{"compound": "clean Rh(111) surface", "system": "surface Rh atom (bonded to 9 Rh, and to Mo of the adsorbate; 0.1 Å above the adsorbate-free surface's top heavy atom) beside intact adsorbed MoF6, coverage = 1.01/nm2", "method": "PBEsol ΔSCF on r2SCAN+rVV10 geometries", "remark": "its lab check passed, but had no case like this", "binding energy Eb of the rhodium 3d5/2 level with respect to the Fermi energy after calibration to one experimental line [eV]": 307.32, "rhodium 3d5/2 core-electron binding energy shift (ΔCEBE) from the same level in the substrate [eV]": 0.10}